Simulation summary

r²SCAN+rVV10 predicts that a single adatom of Rh at a step of type A (square microfacet) on Re(0001) (remark: this method missed its lab check on metal adatoms) has an adsorption energy at the step foot, relative to the free atom (negative = bound) of -6.755 eV. r²SCAN ΔSCF on r²SCAN+rVV10 geometries gives a surface Ti atom (bonded to H and 8 Si, and to C and Si of the adsorbate; level with the adsorbate-free surface's top heavy atom) beside reacted SiMe3(OMe) (split into C3H9Si (on Si and Ti) and CH3O (on Ti)) on clean C54-TiSi2(001) (coverage = 0.64/nm2) (remark: its lab check passed, but had no case like this; the thin slab distorts; the surface is metastable, as it has a lower form; other products may be lower) a XPS chemical shift of Ti 2p3/2 from the substrate component of 0.48 eV, an initial-state part of BE(Ti 2p3/2) − BE(substrate Ti 2p3/2) of 0.86 eV and a final-state contribution to the Ti 2p3/2 core-level shift relative to the substrate peak of -0.38 eV. DFT-r2SCAN gives an In atom (neighbours O at 2.06, 2.08, 2.08, 2.17 and 2.18 Å; nearest metal In at 3.27 Å; 2.61 Å from the defect) at interstitial H (charge +1; as a hydroxyl; nearest metals In at 2.5 Å, In at 2.6 Å, In at 2.7 Å, Ga at 2.8 Å and Ga at 2.8 Å) in amorphous In-Ga oxide (In:Ga = 1:1) (remark: not checked against measurements; a learned potential made the glass; includes a lasting rearrangement of the glass; without the cell's charged background, about 0.2 eV higher per unit of positive charge; with the core hole its sign may differ) an initial-state In 1s binding energy relative to the average for indium in the defect-free film of 0.22 eV and an In 1s binding energy shift without final-state effects, relative to the same atom in the absence of the defect of 0.33 eV. LAK on r²SCAN geometries predicts that a Ga atom (neighbours O at 1.85, 1.91, 1.96 and 2.14 Å; nearest metal Ga at 2.79 Å; 1.73 Å from the defect) with the most spin in its sphere at an O vacancy (charge +1; the missing O was bonded to 2 Ga and 1 Zn; nearest metals Ga at 1.7 Å, Zn at 2.3 Å, Ga at 3.1 Å, Ga at 3.3 Å and Ga at 3.4 Å) in amorphous GaZnO_x (Ga/Zn = 2/1) (remark: a learned potential made the glass; it may ionize in a larger cell; this form is never the stable one in HSE06) has a s contribution to the local spin moment in the PAW sphere of 0.148 electrons, a p-projected spin density integrated over the atomic PAW sphere of 0.094 electrons and a d-orbital spin population in the atom's PAW sphere of 0.005 electrons. r²SCAN molecular dynamics predicts that the recoil ejection of Cu from the surface of pristine Cu(110) (initial kinetic energy 10.89 eV on the highest Cu atom (Cu-Cu bonds to the surface: 7), velocity 50° from the outward normal at a random open azimuth, 0.72 nm² cell, 0 K, one trajectory) (remark: may be off, as the trajectory didn't conserve energy well) has an elevation of Cu relative to its starting height at an elapsed time of 13.96 fs of 0.51 Å, an elevation of Cu relative to its starting height at an elapsed time of 28.53 fs of 1.03 Å, an elevation of Cu relative to its starting height at an elapsed time of 43.4 fs of 1.52 Å, an elevation of Cu relative to its starting height at an elapsed time of 60.38 fs of 2.03 Å, an elevation of Cu relative to its starting height at an elapsed time of 79.55 fs of 2.53 Å and an elevation of Cu relative to its starting height at an elapsed time of 103.18 fs of 3.03 Å. PBEsol ΔSCF on r²SCAN+rVV10 geometries gives an N atom (bonded to H and 2 C, and to Hf of the surface) of intact adsorbed HNMe2 on hydroxyl-covered monoclinic HfO2(001) with a bridging OH density of 7.6 × 10¹⁴ cm⁻² (coverage = 0.95/nm2) (remark: its lab check passed, but had no case like this) a binding energy Eb of the nitrogen 1s level with respect to the vacuum level of the surface without adsorbates (calibrated to one measured line) of 404.96 eV. BEEF-vdW on rescaled rev-vdW-DF2 geometries predicts that substitutional Pd at a site 4.5 Å below the Ti(0001) surface (remark: the same calculation in rev-vdW-DF2 missed its lab check on pure metals; magnetic, but relaxed without spin) has an E_f(Pd_Ti) with respect to solid Pd and Ti of -0.85 eV. rev-vdW-DF2 predicts that SiH2CH3 adsorbed on Si-terminated Mo3Si(110) precovered with 17.0 O per nm² (1.35 nm² cell) (remark: the surface itself rearranges; the layer rearranges into a lower form than its reference; the layer has a lower arrangement that the search missed; the search may have missed a lower arrangement of the layer; may include a further rebuilding of the surface) has a q_Bader(ads) of 0.58 e, a work function change upon adsorption, ΔΦ of -0.47 eV and a highest harmonic vibrational frequency of the adsorbate of 3047 cm-1. RPBE on rescaled rev-vdW-DF2 geometries gives substitutional Rh at a site 2.2 Å below the Ta(110) surface (remark: the same calculation in rev-vdW-DF2 missed its lab check on pure metals) an E_f(Rh_Ta) with respect to solid Rh and Ta of -0.88 eV and a ΔE_seg (this site minus the equivalent site at 4.6 Å depth) of 0.44 eV. DFT-r2SCAN gives a Zn atom (neighbours O at 1.97, 2.00 and 2.01 Å; H at 1.67 Å; nearest metal Zn at 3.29 Å; 1.67 Å from the defect) at an O vacancy holding two H (charge 0; as two H on metals; the missing O was bonded to 3 In and 1 Zn; nearest metals In at 2.1 Å, In at 2.1 Å, Zn at 2.3 Å, In at 2.5 Å and Zn at 2.9 Å) in a-InGaZnO (In:Ga:Zn = 3:1:1) (remark: not checked against measurements; a learned potential made the glass; with the core hole its sign may differ) an initial-state Zn 1s binding energy relative to the average for zinc in the defect-free film of 0.25 eV and a Zn 1s binding energy shift without final-state effects, relative to the same atom in the absence of the defect of 0.27 eV. DFT-HSE06 predicts that a Ce-for-Al substitution (CeAl) in Al7BN8 (Cm) (ordered-alloy cell, site 4b, N coordination number 4, mean interatomic distance to these N atoms 1.90 Å) has a nearest-neighbour Ce–N distance, charge state +2 of 2.14 Å, a displacement of Ce from the lattice site in charge state +2 of 0.27 Å, a nearest-neighbour Ce–N distance, charge state +1 of 2.16 Å, a displacement of Ce from the lattice site in charge state +1 of 0.18 Å, a nearest-neighbour Ce–N distance, charge state 0 of 2.21 Å and a displacement of Ce from the lattice site in charge state 0 of 0.13 Å. r²SCAN+rVV10 gives a freestanding Hf0.5Zr0.5O2 membrane with (001) faces and 6 cation layers, derived from the polar oIII polymorph (Pca2_1) (polar axis c, Hf and Zr in alternating planes, 1×2 cell, with 2 OH⁻ on the positive face and 2 H⁺ on the negative face, doped with 2 Sm for Hf and 1 O vacancy per 53 Å² cell, dopants in the middle layers) (remark: not checked against measurements; the doped film is only metastable) a mean effective co-ordination number of samarium of 5.9, an avg. bond length (Sm) of 2.307 Å, an average Bader charge of Sm of 2.12 e, a minimum Sm–Sm separation of 3.51 Å, a minimum distance between Sm and the oxygen vacancy of 1.85 Å and a mean change in the vectors of bonds distant from the dopant sites of 0.15 Å.